Simulation summary

When the reaction Mo(PhEt)2* → Mo(PhEt)* + PhEt* on Mo(321) precovered with 9.0 NH per nm² (1.67 nm² cell, PhEt: ethylbenzene) is calculated with rev-vdW-DF2 (remark: this method missed its lab check on clean surfaces' barriers; the saddle has no imaginary mode on a rigid slab; the layer rearranges into a higher form than its reference, and a lower one may exist; the search may have missed a lower arrangement of the layer; getting through the layer probably has a higher barrier; it binds differently on the clean surface), the ΔE_a,app (covered − clean), with gas-phase reference states is 4.83 eV.